P-doped Σ9 (114)[1-10] symmetric tilt grain boundary in bcc W, interstitial impurity, 1.17 impurity atoms per nm² by r²SCAN => shortest P-W distance 2.40 Å, Bader charge of the P solute -1.14 e, expansion normal to the boundary, relative to the clean one 0.11 Å